* TiMoNiAl in F-43m: PBEsol+SOC calculated band gap 0.0 eV
* FePdPt2 in P4/mmm: hybrid DFT (HSE06) D(E) averaged from about 0.4 eV below to about 0.4 eV above EF 0.401 states/eV per atom, DOS spin polarization near EF -30.44 %, maximum site-projected spin moment 3.836 Bohr magnetons, E_mix (ref. FePt3 and FePd3, both Pm-3m) -4.200 meV per atom